We ran DFT (PBEsol) on In2Ga3BN6 in Pmm2 and found that its formation energy is -0.2 eV/atom.
When Nb3 Ta4 in I4/mmm is calculated with PET-OMat-S (machine-learned potential), the formation energy is 0.0 eV/atom.
We ran PET-OMAD-S (machine-learned potential) on As1 B4 Bi3 in I-42m and found that its formation energy is 0.6 eV/atom.
When Cd1 Mg1 S7 Zn5 in R3m is calculated with DFT (PBEsol), the formation energy is -0.9 eV/atom.
We ran PET-OMat-S (machine-learned potential) on Ag1 Ba2 P1 in R3m and found that its formation energy is -0.7 eV/atom.
When Al5 As1 Ga1 Sb5 in Cm is calculated with optB88-vdW, the formation energy is -0.3 eV/atom.
We ran PET-OMat-S (machine-learned potential) on La2Sc2AlN5 in R3m and found that its formation energy is -1.3 eV/atom.
We ran hybrid DFT (HSE06) on La1 Pt4 Zn1 in F-43m (remark: doubtful: it includes the strain energy of another functional's geometry) and found that its formation energy is -0.9 eV/atom.
We ran hybrid DFT (HSE06) on Al2 Si1 Zr1 in I-4m2 (remark: doubtful: it includes the strain energy of another functional's geometry) and found that its formation energy is -0.5 eV/atom.
We ran hybrid DFT (HSE06) on Cu2 Ge1 S2 Te1 in Imm2 and found that its formation energy is -0.4 eV/atom.
When La2Y2Ge2O in I4/mmm is calculated with DFT (r2SCAN), the formation energy is -1.6 eV/atom.
When As1 B1 In1 P1 in Pmm2 is calculated with PET-OMat-S (machine-learned potential), the formation energy is 0.1 eV/atom.
When tetradymite-type Hf2PTe2 in R-3m is calculated with r2SCAN+D3(BJ)-ATM, the formation energy is -1.2 eV/atom.
When Ag2 La1 Sn2 in I4/mmm is calculated with SOGGA11, the formation energy is -0.6 eV/atom.
When As1 Br6 Li2 Tl1 in R-3 is calculated with DFT (PBEsol), the formation energy is -1.1 eV/atom.
We ran DFT (r2SCAN) on Ag1 La1 Sn1 in P4/nmm and found that its formation energy is -0.7 eV/atom.